crystal	case	functional	result
intermediate in the aqueous cleavage of the Si-O bond of Si(OH)3-OGe(OH)3 (a cluster model of SiGe's oxide) by H2PO4⁻	3 further explicit waters, etchant at 1 mol/L, associative path; at this point: adduct	B3LYP-D4/C-PCM	d(Si–O) for the bond to the leaving group 1.678 Å
fourth intermediate in the aqueous cleavage of the Si-O bond of SiF3-OGa(OH)2(H2O) (a cluster model of a silicate of Ga) by HF2⁻	3 further explicit waters, etchant at 1 mol/L, associative path; at this point: adduct	B3LYP-D4/C-PCM	d(Si–O) for the bond to the leaving group 2.169 Å
intermediate in the aqueous cleavage of the Si-O bond of Si(OH)3-OC(O)CH3 (a cluster model of deposited SiO2) by water	3 further explicit waters, in pure water, associative path; at this point: adduct	B3LYP-D4/C-PCM	d(Si–O) for the bond to the leaving group 1.849 Å
the second transition state in the aqueous cleavage of the Si-O bond of Si(CH3)(OH)2-OSiH3 (a cluster model of a low-k organosilicate) by HF	6 further explicit waters, etchant at 1 mol/L, associative path; at this point: Si-O breaks and H transfer	B3LYP-D4/C-PCM	d(Si–O) for the bond to the leaving group 2.000 Å; imag. freq. (abs. value) 616 cm⁻¹
fourth transition state in the aqueous cleavage of the Si-O bond of SiF3-OAl(OH)3⁻ (a cluster model of a silicate of Al) by H3PO4	3 further explicit waters, etchant at 1 mol/L, associative path; at this point: H transfer	B3LYP-D4/C-PCM	d(Si–O) for the bond to the leaving group 1.888 Å; imag. freq. (abs. value) 512 cm⁻¹
gas-phase proton-transfer reaction SiH<sub>3</sub>OCH<sub>3</sub> + H<sub>2</sub> → SiH<sub>4</sub> + CH<sub>3</sub>OH	-	ωB97X-D3(BJ)	length of the reacting Si–O bond in the first reactant 1.65 Å; Mayer bond order of the first reactant's reacting silicon–oxygen bond 1.13; Hirshfeld partial charge on the Si atom of the first reactant 0.38 e; interatomic distance of the second reactant's H–H bond involved in the reaction 0.76 Å; Mayer bond order for the H-H bond of the second reactant that undergoes reaction 1.00
third intermediate in the aqueous cleavage of the Si-O bond of SiF3-OZr(OH)3 (a cluster model of a silicate of Zr) by OH⁻	3 further explicit waters, etchant at 1 mol/L, associative path; at this point: adduct	B3LYP-D4/C-PCM	d(Si–O) for the bond to the leaving group 1.850 Å
SiO<sub>2</sub> model cluster Si(OH)<sub>3</sub>-OSi(OSiH<sub>3</sub>)<sub>3</sub> at the first transition state of its silicon–oxygen bond cleavage by H<sub>3</sub>PO<sub>4</sub> in aqueous medium	3 further explicit waters, etchant at 1 mol/L, associative path; at this point: Si-O forms	B3LYP-D4/C-PCM	d(Si–O) for the bond to the leaving group 1.665 Å; imag. freq. (abs. value) 97 cm⁻¹; interatomic distance r(Si-O) for the developing bond 2.112 Å; entering group–reaction centre–leaving group angle 85 degrees
product complex of the gas-phase ligand exchange Al(CH3CH(CH3)O)(CH3)2 + SiCl(CH3)3 → Al(CH3)2Cl + Si(CH3)3(OCH(CH3)2)	singlet	ωB97X-D3(BJ)	r(Si–O) for the bond made in the reaction 1.73 Å; Mayer bond order for the silicon–oxygen bond established in the course of the reaction 0.83
intermediate in the aqueous cleavage of the Si-O bond of Si(OH)2F-OH by H2PO4⁻	3 further explicit waters, etchant at 1 mol/L, associative path; at this point: adduct	B3LYP-D4/C-PCM	d(Si–O) for the bond to the leaving group 1.687 Å
the second transition state in the aqueous cleavage of the Si-O bond of Si(OSiH3)(CH3)2-OSiH3 (a cluster model of a low-k organosilicate) by HF with HCl	3 further explicit waters, etchant at 1 mol/L, its parts already together, associative path; at this point: Si-O breaks	B3LYP-D4/C-PCM	d(Si–O) for the bond to the leaving group 2.303 Å; imag. freq. (abs. value) 64 cm⁻¹
the third transition state in the aqueous cleavage of the Si-O bond of Si(OH)3-OSi(OH)3 (a cluster model of SiO2) by H3PO4	2 further explicit waters, etchant at 1 mol/L, associative path; at this point: Si-O breaks	B3LYP-D4/C-PCM	d(Si–O) for the bond to the leaving group 2.309 Å; imag. freq. (abs. value) 117 cm⁻¹
the second transition state in the aqueous cleavage of the Si-O bond of Si(OH)2-O in the ring Si(OH)2O(SiH2O)2 (a cluster model of strained SiO2) by two HF	3 further explicit waters, etchant at 1 mol/L, its parts already together, associative path; at this point: Si-O breaks and 3 H transfers	B3LYP-D4/C-PCM	d(Si–O) for the bond to the leaving group 1.942 Å; imag. freq. (abs. value) 555 cm⁻¹
third transition state in the aqueous cleavage of the Si-O bond of Si(OSiH3)2(OH)-OH (a cluster model of SiO2) by F⁻ with NH4⁺	3 further explicit waters, etchant at 1 mol/L, its parts already together, associative path; at this point: Si-O breaks and H transfer	B3LYP-D4/C-PCM	d(Si–O) for the bond to the leaving group 2.202 Å; imag. freq. (abs. value) 102 cm⁻¹
third intermediate in the aqueous cleavage of the Si-O bond of SiF3-OSn(OH)3 (a cluster model of a silicate of Sn) by H3PO4	3 further explicit waters, etchant at 1 mol/L, associative path; at this point: adduct	B3LYP-D4/C-PCM	d(Si–O) for the bond to the leaving group 1.819 Å
second intermediate in the aqueous cleavage of the Si-O bond of Si(OSiH3)3-OH (a cluster model of SiO2) by water (helped by H2PO4⁻)	3 further explicit waters, etchant at 1 mol/L, associative path; at this point: adduct	B3LYP-D4/C-PCM	d(Si–O) for the bond to the leaving group 1.697 Å